First-principles data

Mg$_{2}$Ba$_{3}$As$_{4}$ in C2/m, (100) face, terminated by a half layer of Ba, with Mg beneath
functional: r2SCAN+rVV10
work function Φ: 2.77 eV